| formula | symmetry | system | functional | remark | result |
|---|---|---|---|---|---|
| gaseous Zn(vinyl)2 | - | name: divinylzinc | binary-encounter-Bethe (BEB) theory on G0W0 levels//ωB97X-D3(BJ) | this method missed its lab check | peak electron-impact TICS 13.4 Å² |
| ordered Hf₀.₅Zr₀.₅O₂ | Pc, monoclinic | C on the O site next to Y on the Zr site, polar orthorhombic phase, Hf and Zr in alternate (001) planes, charge -1, on the O site with 2 Hf at 2.13 to 2.25 Å and 2 Zr at 2.13 to 2.26 Å, atom: C with 1 O at 1.59 Å, 2 Hf at 2.11 to 2.32 Å, 1 Zr at 2.12 Å and 1 Y at 2.45 Å, part of the defect | r2SCAN | - | ground-state q_Bader(C) -1.03 e |
| rock-salt MgO co-substituted with 2 Sc at Mg sites and 2 N at O sites in 16 formula units | - | lowest arrangement found, stress-free, space group Fmmm | r2SCAN+rVV10 | not checked against measurements | effective CN of Sc atoms 5.9; maximum deviation of scandium from its ideal crystallographic position 0.04 angstrom; maximum deviation of nitrogen from its ideal crystallographic position 0.02 angstrom; maximum deviation of oxygen from its ideal crystallographic position 0.05 angstrom |
| carbon substituting for oxygen near the interface of amorphous SiO₂ on amorphous InGaZnO₄ | - | 1.2 Å into the a-SiO₂ from interface 1 | r2SCAN | one site in one model; one charge is only metastable; the same calculation in HSE06 missed its lab check | trap energy ET − EV for the 0/-1 transition, with respect to the a-InGaZnO₄ valence band 1.92 eV; trap energy ET − EV for the -1/-2 transition, with respect to the a-InGaZnO₄ valence band 3.20 eV |
| pre-reactive complex in the gas-phase reaction of InF₃ with CH₃C(O)OH forming In(CH₃C(O)O)F₂ and HF | - | S = 0 | ωB97X-D3(BJ) | - | scissile In–F bond distance 2.02 angstrom; MBO of the In–F bond that breaks in the reaction 0.61; scissile H–O bond distance 1.03 angstrom; MBO of the H–O bond that breaks in the reaction 0.82; In–O distance (bond formed in the reaction) 2.15 angstrom; MBO of the In–O bond that forms in the reaction 0.43 |
| dissociation of adsorbed SiClF₃ into adsorbed SiF₃ and Cl on F-covered, Si-terminated tetragonal WSi₂(112) (9.6 F nm⁻²) | - | supercell area of 1.24 nm² | rev-vdW-DF2 | this method missed its lab check on clean surfaces' barriers; the barrier may be too high, as the path starts above the reactants' lowest state; the surface itself rearranges; the layer rearranges into a higher form than its reference, and a lower one may exist; may include a further rebuilding of the surface | apparent activation energy relative to the gas-phase reactant 1.93 eV; transition-state energy relative to that on the clean surface, both referenced to the gas phase 1.70 eV |
| CH₃ on Si-terminated CoSi₂(111) with a preadsorbed PF₃ density of 1.8 × 10¹⁴ cm⁻² | - | supercell area of 1.12 nm² | RPBE//rev-vdW-DF2 | the same calculation in rev-vdW-DF2 missed its lab check on clean surfaces | chemisorption or physisorption energy (negative if bound) -1.84 eV; E_ads − E_ads(clean surface), positive if weaker 0.06 eV |
| intermetallic Al₃Sc | Pm-3m, cubic | randomly placed Ir atoms on Al sites, 12.0 defects per 100 lattice sites, i.e. 16% of the Al sublattice | PBEsol | - | atomic RMSD from ideal lattice sites 0.11 angstrom; maximum principal strain of any cell against the equal-volume ideal crystal, uncertainty up to 2 percentage points 0.3 % |